[MACE-MPA-0 (machine-learned potential)] tetragonal CuGeZr (space group No. 129): Voigt–Reuss–Hill shear modulus = 62.59 GPa, Young's modulus E in the Hill approximation = 158.9 GPa, second-order elastic constant C11 = 192.5 GPa, second-order elastic constant C12 = 84.03 GPa, second-order elastic constant C13 = 84.03 GPa, second-order elastic constant C33 = 152.1 GPa
[AK13] orthorhombic As4Be2GeSi (space group No. 40): harmonic average of the effective mass of holes over crystal directions = 0.273 mₑ
[PET-OMAD-S (machine-learned potential)] cubic AlZn7 (space group No. 225): second-order elastic constant C11 = 159.0 GPa, second-order elastic constant C12 = 85.86 GPa, second-order elastic constant C44 = -3.07 GPa
[MACE-MPA-0 (machine-learned potential)] orthorhombic Ir4Ni2Pd3 (space group No. 71): V/N = 14.0 Å3/atom
[PBEsol] orthorhombic Lu2Ni2Zn (space group No. 71), -4.5% uniaxial strain along [100]: electronic density of states near the Fermi level (within about 0.2 eV) = 0.740 states/eV per atom, strain energy per atom = 12.19 meV per atom, tension-positive uniaxial stress = -4.478 GPa
[PET-OMat-S (machine-learned potential)] monoclinic AsBiCo2S2 (space group No. 4): V/N = 16.2 Å3/atom
[WC] hexagonal Al3CuNiPdZr3 (space group No. 174), +1.5% biaxial strain in the (11-20) plane, other dimensions held: electronic density of states near the Fermi level (within about 0.2 eV) = 0.643 states/eV per atom
[OFR2] rhombohedral Mo2O8PbTl2 (space group No. 166) (remark: doubtful): electron effective mass = 1.77 mₑ
[r²SCAN] fluorite O2Ti (space group No. 225): Voigt–Reuss–Hill shear modulus = 96.26 GPa, Young's modulus E in the Hill approximation = 258.6 GPa, second-order elastic constant C11 = 656.4 GPa, second-order elastic constant C12 = 84.65 GPa, second-order elastic constant C44 = 36.60 GPa; vs measured: O2Ti (phase not stated): Young's modulus 284.2 GPa (ceramic, pore-free); O2Ti (rutile, P42/mnm): shear modulus 112.04 GPa (single crystal, 298 K, Hill average from single-crystal constants, ultrasonic pulse)
[PBEsol] tetragonal AsCu2NaSe4 (space group No. 111), on the lattice of AgCu2AsSe4: average nearest-neighbor distance ⟨d_NN⟩ = 2.494 angstrom, mean Na-site bond distance (CN = 6) = 2.793 angstrom
[PBEsol] rhombohedral Co5In2Ni (space group No. 160), -1% biaxial strain in the (10-10) plane: V/N = 13.0 Å3/atom
[PET-OMat-S (machine-learned potential)] orthorhombic Co3MnNi3V (space group No. 38): formation energy = -0.11 eV/atom
[PBEsol] orthorhombic CaPbSn2Te4 (space group No. 65) (remark: doubtful: the gap is so narrow that the bands may be crossed or inverted): calculated band gap = 0.12 eV
[WC] monoclinic Ag2AsS3SeZn (space group No. 8), Cm order with 50% unlike pairs (remark: doubtful: it includes the strain energy of another functional's geometry): ΔE vs. P1 order = 3.119 meV per atom
[HSE12] monoclinic C8H18N2O4 (space group No. 12), at 1.5 GPa: calculated E_g^dir = 7.222 eV
[B1WC] rhombohedral Mg2O8P2Sr (space group No. 148): calculated band gap = 7.10 eV